Simulation summary

4H-SiC, N–O defect pair (N_i–O_i), 4H polytype, +1 charge state, C site with 4 Si neighbors at 1.89 Å
functional: r²SCAN
remark: such values missed their lab check
initial-state EB(defective) − EB(pristine) for C 1s, averaged over 2 atoms 3.4 Å from the defect center: 0.30 eV
initial-state C 1s core-level shift ΔEB with respect to the perfect crystal for the atom at 3.9 Å from the defect centre: 0.68 eV